Calculated properties

When the Hf-O pair (Hf_Y–O_i) in C-type yttria (charge 0, spin 1/2, on the Y site with 6 O at a mean 2.28 Å, about C1 symmetry, nucleus: Hf with 7 O at 2.11 to 2.23 Å, part of the defect, 2.11 Å from the atom with the most spin) is calculated with PBEsol on HSE06 geometries (remark: this charge is never the stable one), the integrated spin magnetization in the atom's Voronoi volume is -0.011 electrons.
We ran r2SCAN on HSE06 geometries on a Te-on-O substitution (Te_O) in monoclinic hafnia (charge +1, spin 1/2, on the O site with 3 Hf at a mean 2.08 Å, about C1 symmetry, nucleus: Te with 2 O at 2.43 to 2.63 Å and 4 Hf at 2.58 to 2.93 Å, part of the defect and with the most spin) (remark: this charge is never the stable one) and found that its integrated spin magnetization in the atom's Voronoi volume is 0.450 electrons.